First-principles data

## Ni₂Te (space group P3̄m1, No. 164)
r2SCAN+rVV10 results
plasma energy ħω_p: 3.81 eV
root-mean-square Fermi velocity: 3.96 ×10⁵ m/s
λ × ρ_0: 14.2 ×10⁻¹⁶ Ω m²
min. plasma freq.: 1.45 eV
highest plasma frequency ω_p in any direction: 4.56 eV
resistivity × MFP along the best axis: 10.1 ×10⁻¹⁶ Ω m²

## BaMgRhIn₂ (space group P4/mmm, No. 123)
DFT (r2SCAN) results
interband imaginary permittivity ε″ at 3 eV: 13
interband imaginary permittivity ε″ at 5 eV: 4.7

## MnPd5Pt2 (space group Pbam)
DFT (r2SCAN) results
3d-projected electron count per Mn site in the occupied bands: 5.4
occupied Mn 3d band center relative to the Fermi level: -2.85 eV
4d-projected electron count per Pd site in the occupied bands: 9.3
occupied Pd 4d band center relative to the Fermi level: -2.70 eV
5d-projected electron count per Pt site in the occupied bands: 9.0
occupied Pt 5d band center relative to the Fermi level: -2.97 eV

## SrAg₂TiF₈ (space group P2/m, No. 10)
r2SCAN shifted to the HSE06 gap results
refractive index at 589 nm in a direction 29° from the a axis: 1.64
refractive index n_b at 589 nm: 1.66
589 nm refractive index for polarization 34° off the c-axis: 1.71

## La₄GeS₃ (space group I4/mmm, No. 139)
r2SCAN+rVV10 results
interband imaginary permittivity ε″ at 3 eV: 5.6
interband imaginary permittivity ε″ at 5 eV: 4.5

## NbCo2B2 (space group I4/mmm)
DFT (r2SCAN) results
second-order elastic constant C11: 498 GPa
second-order elastic constant C12: 219 GPa
second-order elastic constant C13: 184 GPa
second-order elastic constant C33: 532 GPa
second-order elastic constant C44: 211 GPa
second-order elastic constant C66: 250 GPa

## Y₂Pt₅Cu₅ (space group Pmmm, No. 47)
DFT (r2SCAN) results
avg. Bader charge (Y): 1.91 e
avg. Bader charge (Pt): -0.82 e
avg. Bader charge (Cu): 0.06 e

## Na4SnGe2S6 (space group C2)
DFT (r2SCAN) results
E_f: -0.95 eV per atom